DFT results

Crystal, Symmetry, Theory, Resistivity from phonons at 300 K (in the basal plane) [μΩ cm], Resistivity from phonons at 300 K (along c) [μΩ cm], Electron-phonon coupling constant λ, Electrons' mean free path at 300 K [nm]
Cu₄SiP, No. 166, DFT-r2SCAN, 6.763, 7.851, 0.346, 11.42
ZrAgGe₂, No. 129, DFT-r2SCAN, 25.60, 47.32, 0.510, 5.729